{"compound": "near-interfacial V_O defect with one S atom added, a-La2O3 on a-SiO2", "system": "1.8 Å into the a-La2O3 from interface 1", "method": "HSE06", "remark": "one site in one model; the defect moves or rebonds away from this site; its depth differs with its charge; this method missed its lab check", "isotropic S-33 hyperfine coupling of the atom with the most spin (charge state +3) [MHz]": 6.5}